formula; functional; r(Si-F), leaving ligand, reactant geometry [angstrom]; Wiberg-Mayer bond order to the leaving group (total); reciprocal of the compliance constant of the bond that breaks [N/m]; Bader fragment charge of the leaving ligand before dissociation [e]; unrelaxed electronic dissociation energy [kJ mol⁻¹]
gas-phase reaction SiF3 → SiF2 + F; PBE0-D3(BJ); 1.581; 0.73; 555; -0.85; 451
gas-phase reaction SiF3(NEt2) → SiF2(NEt2) + F; PBE0-D3(BJ); 1.582; 0.67; 555; -0.85; 663